α-cristobalite SiO2 (101) with silanol number α_OH = 4.9 nm⁻² (single silanols), surface O atom (bonded to H and Si, and to Co of the adsorbate; donating an H bond to O; 0.3 Å below the adsorbate-free surface's top heavy atom) beside the adsorbed product of the step Co(CO)3(NO) → Co(CO)2(NO)* + CO, coverage 0.61 per nm²
functional: r²SCAN+rVV10
remark: the product may have lower forms
internuclear distance of the oxygen-hydrogen bond: 0.97 Å
internuclear distance of the oxygen-silicon bond: 1.65 Å
O(surface)-Co(adsorbate) bond distance: 2.09 Å
H-bond distance between its own H and the accepting O atom: 2.27 Å

interstitial Ge near the interface of HfO2/SiO2 on Si0.75Ge0.25(001) strained to Si, 2.3 Å into the amorphous SiO2 from interface 4, the lower (001) face of Si0.75Ge0.25 against SiO2, bonded to 3 O at charge +2, bonded to 1 H + 1 O + 1 Si at charge 0
functional: r2SCAN
remark: one site in one model; one charge is only metastable; the defect moves or rebonds away from this site; the same calculation in HSE06 missed its lab check
energy of the +2/0 transition level relative to the valence-band edge of Si0.75Ge0.25: -0.70 eV
energy of the +1/0 transition level relative to the valence-band edge of Si0.75Ge0.25: -1.04 eV

alpha-Al2O3 in R-3c, Ca on Al's site next to a vacancy of O, charge +2, spin 1/2, about C1 symmetry, nucleus: Ca with 8 O at 2.10 to 2.79 Å, part of the defect, 2.78 Å from the atom with the most spin
functional: PBEsol on HSE06 geometries
remark: the isotropic part lacks core polarization
A_iso(⁴³Ca): 1.64 MHz
anisotropic ⁴³Ca hyperfine constant b (A∥ = a + 2b): -0.15 MHz

gaseous ZrF(OH), name: fluoro(hydroxo)zirconium
functional: binary-encounter-Bethe (BEB) theory on G0W0 levels//ωB97X-D3(BJ)
remark: not checked against measurements; a ground state's spin is unsure
total electron-impact ionization cross section at 8 eV: 0.368 Å²
total electron-impact ionization cross section at 10 eV: 1.08 Å²
total electron-impact ionization cross section at 12 eV: 1.67 Å²
total electron-impact ionization cross section at 15 eV: 2.70 Å²
total electron-impact ionization cross section at 20 eV: 4.43 Å²
total electron-impact ionization cross section at 30 eV: 6.56 Å²

an extra Rb atom in porous organosilicate glass (SiCOH) with two methyl groups to three Si, charge +1, Fermi level at mid-gap, mean over cells' lowest sites
functional: HSE06 on r²SCAN geometries
remark: not checked against measurements; the glass is a bond-switching model
E_sol vs. isolated Rb atom: -2.71 eV

a-InGaZnO (In:Ga:Zn = 2:1:2), Ga atom (bonded to 5 O; 2.75 Å from the defect) at an O vacancy with one H 3.2 Å away (charge -1; as H on metal; the missing O was bonded to 1 In, 1 Ga and 2 Zn; the metals nearest to the vacant site are Ga at 1.5 Å, In at 1.9 Å, Zn at 2.2 Å, In at 3.0 Å and In at 3.6 Å)
functional: r2SCAN
remark: such values missed their lab check; a learned potential made the glass; metals trap two of the electrons, and in HSE06 such forms are almost never as stable as charge +1
C_Q(⁷¹Ga): 23.5 MHz
quadrupole asymmetry parameter η: 0.48

the reactant complex of the gas-phase protolysis Ta(NH2)2Cl3 + NH3 → Ta(NH2)3Cl2 + HCl, singlet
functional: ωB97X-D3(BJ)
ΔS(298 K, 1 bar) relative to separated reactants: -145.3 J/(mol K)
Hirshfeld charge of the first reactant fragment: -0.25 e

polar-oriented GaN with SiO2 overlayers, Si atom (bonded to 3 O at 1.63 to 1.65 Å and 1 Si at 2.36 Å; 1.5 Å from the defect's centre; 4.3 Å into the amorphous SiO2 from the interface at the N face (000-1) of GaN) at an O vacancy (charge 0; 4.1 Å into the amorphous SiO2 from the interface at the N face (000-1) of GaN) in a stack
functional: PBEsol ΔSCF on HSE06 geometries
remark: atoms' shifts narrowly missed their lab check; one small model of the interface; the frozen core made Si's shifts 12% too large in test molecules
Si 2p core-electron binding energy shift (ΔCEBE), zeroed at the interior average of the amorphous SiO2 film without the defect: -0.78 eV
initial-state component of the Si 2p binding-energy shift, referenced to the average peak position inside the pristine a-SiO2: -0.28 eV
final-state relaxation component of the silicon 2p photoemission shift from the average line inside the amorphous SiO2 before the defect is introduced: -0.50 eV

antipolar orthorhombic Pbca ZrO2 with a zinc cation fraction of 3.12% and a compensating oxygen-vacancy concentration of 1.56% of O sites, clamped to the polar phase's (111) plane at 0% biaxial strain, in its own lowest orientation, one quasi-random Zr31ZnO63 cell
functional: r²SCAN+rVV10
effective coordination number (ECN) of Zn: 5.9
average bond length of Zn: 2.150 Å
effective coordination number (ECN) of Zr: 6.8
average bond length of Zr: 2.149 Å
effective coordination number (ECN) of O: 3.4
average bond length of O: 2.147 Å

a regular As-As bond with added 2 H near the interface of Al2O3 on As-terminated GaAs(001), 1.0 Å into the GaAs from interface 1, the upper As-terminated (001) face of GaAs against Al2O3
functional: HISS
remark: one site in one model; one charge is only metastable; the same calculation in HSE06 missed its lab check
energy of the +1/0 transition level relative to the valence-band edge of GaAs: -0.19 eV

gas-phase dissociative electron attachment e⁻ + LaH(NMe2)2 → La(NMe2)2 + H⁻
functional: r²SCAN-D4//ωB97X-D3(BJ)
remark: not checked against measurements
0 K thermochemical threshold energy: 2.13 eV

a-InGaZnO (In:Ga:Zn = 5:1:6), Zn atom (bonded to 4 O; 2.35 Å from the defect) at interstitial H (charge -1; as a hydroxyl; nearest metals Zn at 2.3 Å, Zn at 2.4 Å, Zn at 2.5 Å, In at 2.9 Å and Zn at 2.9 Å)
functional: HSE06 on r²SCAN geometries
remark: such values missed their lab check; a learned potential made the glass; it may ionize in a larger cell; metals trap two of the electrons, and in HSE06 such forms are almost never as stable as charge +1; includes a lasting rearrangement of the glass
nuclear quadrupole coupling constant C_Q of ⁶⁷Zn: 29.4 MHz

bixbyite indium(III) oxide in Ia-3, #206, pair made of substitutional N on the O site and substitutional Ti on the In site, charge +2, on the In site with 6 O at 2.13 to 2.23 Å
functional: r2SCAN
O Bader charge (one atom, 3.6 Å from the defect center): -1.27 e
In Bader charge (mean of 2 atoms, 3.7 Å from defect centre): 1.94 e
O Bader charge (one atom, 3.7 Å from the defect center): -1.27 e
O Bader charge (one atom, 3.8 Å from the defect center): -1.27 e
O Bader charge (one atom, 3.9 Å from the defect center): -1.27 e
In Bader charge (one atom, 3.9 Å from the defect center): 1.89 e

gaseous Ti(NMe2)2(OH)2, name: bis(dimethylamido)dihydroxotitanium
functional: binary-encounter-Bethe (BEB) theory on G0W0 levels//ωB97X-D3(BJ)
remark: not checked against measurements
total electron-impact ionization cross section at 70 eV: 25.6 Å²
total electron-impact ionization cross section at 100 eV: 25.3 Å²
total electron-impact ionization cross section at 200 eV: 20.4 Å²
total electron-impact ionization cross section at 500 eV: 12.2 Å²
total electron-impact ionization cross section at 1000 eV: 7.44 Å²

θ-TaN(0001), with a full layer of NH in the places of the next N
functional: r²SCAN+rVV10
remark: the program warned about an electronic state; an idealized termination
vacuum work function: 2.90 eV

bare Pd(111), surface Pd atom (bonded to 9 Pd, and to W of the adsorbate; 0.1 Å below the adsorbate-free surface's top heavy atom) beside reacted W(CO)6 (split into C5O5W (on Pd) and CO (on Pd)), coverage 0.95 per nm²
functional: r²SCAN ΔSCF on r²SCAN+rVV10 geometries
remark: its lab check passed, but had no case like this; other products may be lower
Pd 3d5/2 core-level binding energy relative to E_F (calibrated against one experimental peak): 335.57 eV
XPS chemical shift of Pd 3d5/2 from the substrate component: 0.49 eV
Pd 3d5/2 CLS in the initial-state approximation, relative to the substrate peak: 0.24 eV
final-state relaxation term in BE(Pd 3d5/2) − BE(substrate Pd 3d5/2): 0.25 eV